Compound; Space group; Case; Theory; Remark; Result; observed
orthorhombic cadmium sulphide (CdS); No. 59; (010) surface, 6.4 Å film; HSEsol+SOC; -; calculated Eg 2.60 eV; bulk CdS (wurtzite, P63mc): band gap 2.5 eV (bulk)
TlInCdGeSe4; I222; -; rev-vdW-DF2; doubtful: the gap is so narrow that the bands may be inverted; hole effective mass (harmonic mean over directions) 0.507 m0; -
(100) orthorhombic Ag2S3 surface; No. 43; 15.0 Å film; r2SCAN; -; valence band maximum below the vacuum level 5.48 eV; -
rhombohedral KNa2SbCl6; No. 146; neutral missing chlorine atom (4-fold site), 30-atom cell, from the pure elements; HSE06; doubtful: it includes the strain energy of another functional's geometry; defect formation enthalpy ΔHf 2.59 eV; -
tetragonal AuHf; No. 129; -; OFR2; doubtful: it includes the strain energy of another functional's geometry; formation energy from the elements -0.58 eV per atom; -
tetragonal Mg2PbSiP4; No. 82; -; HSE06; -; "polycrystalline shear modulus in the Voigt-Reuss-Hill approximation 31.78 GPa; Hill-averaged Young's modulus 82.29 GPa; enthalpy of mixing ΔH_mix from the I-42d end members MgSiP2 and MgPbP2 5.099 meV atom⁻¹; Poisson's ratio (Voigt–Reuss–Hill average) 0.295; polycrystalline longitudinal sound velocity 5.488 km/s; vt (polycrystal) 2.961 km/s"; -
MgZn5Ge3O12; P1; -; r2SCAN; -; "ω_max(Γ) of the simulation cell 809.7 cm⁻¹; enthalpy of mixing ΔH_mix from the R-3 end members Zn2GeO4 and Mg2GeO4 -0.876 meV atom⁻¹"; -
(110) cubic RuFeAl2 surface; No. 225; 6.2 Å film; r2SCAN; -; work function Φ 4.79 eV; -
cubic perovskite potassium iron(II) fluoride; -; -; r2SCAN; -; cell length a 4.090 angstrom; a = 4.122 Å (perovskite, 298 K, cubic)
(100) orthorhombic MgPb4S4Se surface; No. 44; 8.1 Å film; HSE06; -; valence band maximum below the vacuum level 4.92 eV; -
tetragonal Y2BiO2; No. 139; -; r2SCAN+D3(BJ)-ATM; -; electronic DOS in a window of about ±0.4 eV centered on the Fermi energy 0.119 states/eV per atom; -
tetragonal LiAgF2; No. 123; -; r2SCAN; -; average volume per atom 13.0 Å3/atom; -
Ba2MgB2S6; C2/m; (100) surface, 5.0 Å film; HISS+SOC; -; valence band maximum below the vacuum level 5.15 eV; -
rhombohedral Ba2LaTaO6; No. 148; manganese substitutional on tantalum, 1 in 4; PBEsol+DMFT; -; "highest long-lived on-site d-electron moment in the paramagnetic (PM) phase 2.128 μB; maximum equal-time d-shell moment 2.580 μB"; -
Pt3Al; I4/mcm; -; PBEsol; -; electronic DOS in a window of about ±0.4 eV centered on the Fermi energy 0.517 states/eV per atom; -
zinc-blende gallium phosphide; No. 216; selenium substitutional on gallium, 3.7% Se; r2SCAN; doubtful; "total spin moment ms of the cell 0.491 μB; highest spin moment of any atom 0.098 μB"; -